Calculated properties

the reaction Mo((CH3)3CNH)(NH)* → Mo((CH3)3CNH)N* + H* on Mo/N-terminated β-Mo2N(001) was studied in rev-vdW-DF2, where its transition-state N–H bond length for the bond being broken equals 1.50 Å, its absolute value of the transition-state imaginary frequency, frozen slab equals 1326 cm⁻¹, its q_Bader(ads) at the TS equals -0.76 e and its change in forward activation energy on including zero-point energy equals -0.15 eV.
the loss of one H atom from adsorbed CH2NH to the Pt(111) surface, leaving CH2N* and H* was studied in rev-vdW-DF2, where its transition-state N–H bond length for the bond being broken equals 1.54 Å, its absolute value of the transition-state imaginary frequency, frozen slab equals 1083 cm⁻¹, its q_Bader(ads) at the TS equals -0.13 e and its change in forward activation energy on including zero-point energy equals -0.19 eV.
Within rev-vdW-DF2, the dissociation of Ta(CH3)2(NH)Cl2* into Ta(CH3)2NCl2* and H* on N-terminated ε-TaN(10-11) (remark: a reactant or product has no intact minimum) is found to have a transition-state N–H bond length for the bond being broken of 1.29 Å, an absolute value of the transition-state imaginary frequency, frozen slab of 1231 cm⁻¹ and a q_Bader(ads) at the TS of -1.34 e.
the reaction NH* + O* → OH* + N* on Cu(111) was studied in rev-vdW-DF2, where its transition-state N–H bond length for the bond being broken equals 1.33 Å, its H-O bond length in the transition state (forming bond) equals 1.24 Å, its absolute value of the transition-state imaginary frequency, frozen slab equals 1550 cm⁻¹, its q_Bader(ads) at the TS equals -1.53 e and its change in forward activation energy on including zero-point energy equals -0.14 eV.
Within rev-vdW-DF2, the reaction NH3* + I* → NH2* + HI* on Al/Ir-terminated IrAl(110) is found to have a transition-state N–H bond length for the bond being broken of 1.81 Å, a H-I bond length in the transition state (forming bond) of 1.73 Å, an absolute value of the transition-state imaginary frequency, frozen slab of 227 cm⁻¹, a q_Bader(ads) at the TS of -0.41 e and a change in forward activation energy on including zero-point energy of -0.19 eV.
Within rev-vdW-DF2, the loss of one H atom from adsorbed CH3NH to the Ni(111) surface, leaving CH3N* and H* is found to have a transition-state N–H bond length for the bond being broken of 1.32 Å, an absolute value of the transition-state imaginary frequency, frozen slab of 966 cm⁻¹, a q_Bader(ads) at the TS of -0.45 e and a change in forward activation energy on including zero-point energy of -0.20 eV.
Within rev-vdW-DF2, the reaction NH2* + O* → NH* + OH* on Ru(0001) is found to have a transition-state N–H bond length for the bond being broken of 1.37 Å, a H-O bond length in the transition state (forming bond) of 1.23 Å, an absolute value of the transition-state imaginary frequency, frozen slab of 1532 cm⁻¹, a q_Bader(ads) at the TS of -1.18 e and a change in forward activation energy on including zero-point energy of -0.18 eV.
Within rev-vdW-DF2, the elementary step CHNH2* + * → CHNH* + H* on CoSi2(111) with Si termination is found to have a transition-state N–H bond length for the bond being broken of 1.54 Å, an absolute value of the transition-state imaginary frequency, frozen slab of 989 cm⁻¹, a q_Bader(ads) at the TS of -0.54 e and a change in forward activation energy on including zero-point energy of -0.24 eV.
Within rev-vdW-DF2, the reaction CH2NH* → CH2N* + H* on Mo(110) is found to have a transition-state N–H bond length for the bond being broken of 1.41 Å, an absolute value of the transition-state imaginary frequency, frozen slab of 1211 cm⁻¹, a q_Bader(ads) at the TS of -0.93 e and a change in forward activation energy on including zero-point energy of -0.14 eV.
Within rev-vdW-DF2, H atom transfer from adsorbed CH2C(CH2)NH to the Al-terminated θ-CuAl2(001) surface, leaving CH2C(CH2)N* (remark: the surface itself rearranges) is found to have a transition-state N–H bond length for the bond being broken of 1.74 Å, an absolute value of the transition-state imaginary frequency, frozen slab of 876 cm⁻¹, a q_Bader(ads) at the TS of -2.42 e and a change in forward activation energy on including zero-point energy of -0.22 eV.
Within rev-vdW-DF2, the elementary step CNH2* + * → CNH* + H* on Mo3Si(110) with Si termination is found to have a transition-state N–H bond length for the bond being broken of 1.49 Å, an absolute value of the transition-state imaginary frequency, frozen slab of 1294 cm⁻¹, a q_Bader(ads) at the TS of -1.35 e and a change in forward activation energy on including zero-point energy of -0.23 eV.
the reaction CNH* → CN* + H* on W(110) was studied in rev-vdW-DF2, where its transition-state N–H bond length for the bond being broken equals 1.34 Å, its absolute value of the transition-state imaginary frequency, frozen slab equals 1236 cm⁻¹, its q_Bader(ads) at the TS equals -1.24 e and its change in forward activation energy on including zero-point energy equals -0.17 eV.
the reaction NH* + O* → OH* + N* on Al-terminated RuAl(100) was studied in rev-vdW-DF2, where its transition-state N–H bond length for the bond being broken equals 1.43 Å, its H-O bond length in the transition state (forming bond) equals 1.13 Å, its absolute value of the transition-state imaginary frequency, frozen slab equals 709 cm⁻¹, its q_Bader(ads) at the TS equals -2.85 e and its change in forward activation energy on including zero-point energy equals -0.09 eV.
the reaction Ti(NH)F2* → TiNF2* + H* on N/Ti-terminated TiN(100) was studied in rev-vdW-DF2, where its transition-state N–H bond length for the bond being broken equals 1.37 Å, its absolute value of the transition-state imaginary frequency, frozen slab equals 1421 cm⁻¹, its q_Bader(ads) at the TS equals -0.47 e and its change in forward activation energy on including zero-point energy equals -0.10 eV.
the reaction NH2* + O* → NH* + OH* on Al/Sc-terminated Al3Sc(111) was studied in rev-vdW-DF2, where its transition-state N–H bond length for the bond being broken equals 1.37 Å, its H-O bond length in the transition state (forming bond) equals 1.19 Å, its absolute value of the transition-state imaginary frequency, frozen slab equals 1134 cm⁻¹, its q_Bader(ads) at the TS equals -2.46 e and its change in forward activation energy on including zero-point energy equals -0.14 eV.
the loss of one H atom from adsorbed CNH2 to the Rh(111) surface, leaving CNH* and H* was studied in rev-vdW-DF2, where its transition-state N–H bond length for the bond being broken equals 1.46 Å, its absolute value of the transition-state imaginary frequency, frozen slab equals 1298 cm⁻¹, its q_Bader(ads) at the TS equals -0.23 e and its change in forward activation energy on including zero-point energy equals -0.20 eV.
Within rev-vdW-DF2, *Hf(NH)Br2 → *HfNBr2 + *H on the Hf/N-terminated HfN(100) facet (remark: the program warned about an electronic state; the barrier may be too low, as DFT didn't follow the whole path) is found to have a transition-state N–H bond length for the bond being broken of 1.38 Å, an absolute value of the transition-state imaginary frequency, frozen slab of 1297 cm⁻¹, a q_Bader(ads) at the TS of -1.12 e and a change in forward activation energy on including zero-point energy of -0.11 eV.
Within rev-vdW-DF2, the decomposition of CHNH2* into CHNH* and H* over Ni/Si-terminated NiSi(010) (lattice constants ordered b < a < c) is found to have a transition-state N–H bond length for the bond being broken of 1.43 Å, an absolute value of the transition-state imaginary frequency, frozen slab of 1378 cm⁻¹, a q_Bader(ads) at the TS of -1.31 e and a change in forward activation energy on including zero-point energy of -0.20 eV.
Within rev-vdW-DF2, the dissociation of adsorbed NH3 into adsorbed NH2 and H on the Ir(111) surface precovered with 1.2 MeCp ligands per nm² (supercell area of 1.61 nm²) is found to have a transition-state N–H bond length for the bond being broken of 1.65 Å, an absolute value of the transition-state imaginary frequency, frozen slab of 804 cm⁻¹, a q_Bader(ads) at the TS of -0.12 e and a change in forward activation energy on including zero-point energy of -0.23 eV.